{"formula": "hydrogenated amorphous carbon (a-C:H) with 36% H (modelled as C96H54)", "case": "one triplet O2 molecule", "xc": "r²SCAN on r²SCAN+rVV10 geometries", "remark": "not checked against measurements; the glass is a bond-switching model; the search can miss sites where the gas takes an electron or reacts; in some cells another electronic state may be lower", "dissolution energy at the most favourable site (referenced to the free gas, negative for binding, 5-cell median) [eV]": -0.09}
{"formula": "SiO2 in the amorphous state", "case": "one NO molecule", "xc": "r²SCAN on r²SCAN+rVV10 geometries", "remark": "not checked against measurements; a learned potential made the glass; the search can miss sites where the gas takes an electron or reacts", "dissolution energy at the most favourable site (referenced to the free gas, negative for binding, 5-cell median) [eV]": -0.12}
{"formula": "B- and P-doped silica glass with B:P:Si = 3:2:14 (simulated as Si28B6P4O75)", "case": "one Cl2 molecule", "xc": "PBE0-D3(BJ) on r²SCAN+rVV10 geometries", "remark": "not checked against measurements; the glass is a bond-switching model", "dissolution energy at the most favourable site (referenced to the free gas, negative for binding, 5-cell median) [eV]": -0.38}
{"formula": "Al2SiO5 in the amorphous state", "case": "one N2 molecule", "xc": "r²SCAN+rVV10", "remark": "not checked against measurements; a learned potential made the glass; in some cells counted from a lower form of the glass", "dissolution energy at the most favourable site (referenced to the free gas, negative for binding, 5-cell median) [eV]": 0.10, "E_sol + ΔZPE (lowest-energy site, free-gas reference, negative if bound, median of 5 cells) [eV]": 0.16}
{"formula": "sp²-bonded amorphous phase of BN", "case": "one Ne atom", "xc": "r²SCAN on r²SCAN+rVV10 geometries", "remark": "not checked against measurements; the glass is a bond-switching model; in some cells counted from a lower form of the glass", "dissolution energy at the most favourable site (referenced to the free gas, negative for binding, 5-cell median) [eV]": -0.07}
{"formula": "Ta2O5 in the amorphous state", "case": "one Ar atom", "xc": "PBE0-D3(BJ) on r²SCAN+rVV10 geometries", "remark": "not checked against measurements; a learned potential made the glass", "dissolution energy at the most favourable site (referenced to the free gas, negative for binding, 5-cell median) [eV]": 0.31}
{"formula": "Si30C10O55H30 model of organosilicate glass (SiCOH) with a methyl-to-silicon ratio of 1:3", "case": "one HF molecule", "xc": "rev-vdW-DF2 on r²SCAN+rVV10 geometries", "remark": "not checked against measurements; the glass is a bond-switching model", "dissolution energy at the most favourable site (referenced to the free gas, negative for binding, 5-cell median) [eV]": -0.50}
{"formula": "hydrogenated amorphous silicon, with 10% H (modelled as H12Si108)", "case": "one NH3 molecule", "xc": "r²SCAN on r²SCAN+rVV10 geometries", "remark": "not checked against measurements; a learned potential made the glass; in some cells counted from a lower form of the glass", "dissolution energy at the most favourable site (referenced to the free gas, negative for binding, 5-cell median) [eV]": -0.97}